Computed values

At the DFT-r2SCAN level, Ta5Mo2 intermetallic in C2/m shows a L* of 78, an a* of 0.00, a color parameter b* of 2 and a C* value in CIELAB color space of 2.